DFT results

FrCs3CuBr3 (Amm2) by LDA (remark: doubtful: it includes the strain energy of another functional's geometry) -> energy of mixing from Fr4CuBr3 and Cs4CuBr3 in the Cmmm structure -0.567 meV/atom